r2SCAN gives Ag substituting for Al at the Σ3 (112)[11̄0] symmetric tilt grain boundary in RhAl with the CsCl structure (site of lowest segregation energy, one solute atom per 0.87 nm²) a nearest Al neighbour distance from the Ag solute of 2.48 angstrom, a nearest Rh neighbour distance from the Ag solute of 2.68 angstrom, a q_Bader of the Ag solute of -0.33 e and a Voronoi atomic volume of segregated Ag of 14.7 Å³.